Simulation summary

## second reaction intermediate of Sc-N bond breaking in the wet etching of ScN by aqueous HF2⁻ (cluster model Sc(OH)F(H2O)-NHSc(OH)2(H2O)), 3 further explicit waters, etchant at 1 mol/L, a path on which the metal first binds the new group; at this point: with the bond whole and a new group other than water on the metal
B3LYP-D4/C-PCM results
Sc–N distance to the leaving group: 2.261 Å

## the second transition state in the aqueous cleavage of the Sc-N bond of ScCl2(H2O)-NHSc(OH)2(H2O) (a cluster model of ScN) by H2O2 (keeping its O-O bond), 3 further explicit waters, etchant at 1 mol/L, a path on which the metal first binds the new group; at this point: H transfer
B3LYP-D4/C-PCM results
Sc–N distance to the leaving group: 2.180 Å
imaginary frequency magnitude: 546 cm-1